First-principles data

RuLaCa2O6 [Pc] by derived from displacements and Berry phases for the dielectric response (r2SCAN) → lowest IR-active phonon frequency 95 cm⁻¹